First-principles data

Formula & Symmetry & Case & Method & Surface energy [J/m²] \\
\hline
Hf$_{3}$Cr$_{2}$Ga$_{6}$ & #59 & (012) slab & r²SCAN & 1.7 \\